Task: estimate the DFT (r2SCAN) result for TlAuGeTe3 (#97).
Answer: κ_L,c(300 K) from DFT (r2SCAN) + phonon BTE 0.30 W/m·K, phonon MFP at 50% of cumulative κ_L at 300 K from the Boltzmann transport equation with r2SCAN 13.4 nm, lattice contribution to the thermal conductivity at 300 K (directional average, single isotope per element, r2SCAN + BTE) 0.28 W/m·K, proportion of heat-carrying phonon scattering due to four-phonon interactions in an r2SCAN BTE calculation at 300 K 15.0 % and maximum directional lattice thermal conductivity at 300 K from the Boltzmann transport equation with r2SCAN 0.30 W/m·K

Q: What does r2SCAN+rVV10 give for NF3 (#198)?
A: The average volume per atom is 14 Å3/atom.

Q: What does r2SCAN+U give for FeGaRh2O6 (Pc)?
A: The net spin moment is 0.0 μB/atom.

Q: What does hybrid DFT (HSE06) give for AgZn2AlO4 (#121)?
A: The theoretical E_g^dir is 2.43 eV.

Task: estimate the DFT (r2SCAN) result for the MgZn4Se5 (11-20) surface (#156).
Answer: ionisation energy 6.0 eV

Task: estimate the DFT (PBEsol) result for LuHfZnGa3Al10 (#99).
Answer: bulk modulus B_0 89 GPa

Task: estimate the DFT (r2SCAN) result for NaZn2O2 (#139).
Answer: net spin moment 0.0 μB/atom

Task: estimate the HSE06, on the structure from r2SCAN, of the electrons alone, at long wavelengths result for GdB3O6 (#12).
Answer: optical birefringence 0.136 and n 1.651

Task: estimate the DFT (r2SCAN) result for LiCo2Si (#225).
Answer: density ρ 6.42 g/cm3, E_hull (compound itself excluded from the hull) 8 meV atom⁻¹, cohesive energy (E_coh) 4.22 eV per atom and total DOS at the Fermi energy 0.34 per eV per atom

Task: estimate the hybrid DFT (HSE06) result for Ag3BO3 (R-3c).
Answer: enthalpy of formation -0.9 eV per atom

Q: What does DFT (r2SCAN) give for Cu2ZnSiTeSe3 (Cm)?
A: The G is 30 GPa and the Young's modulus (Y) is 79 GPa.

Task: estimate the DFT (r2SCAN) result for YHf3O3N3 (#148).
Answer: average volume per atom 13 Å3/atom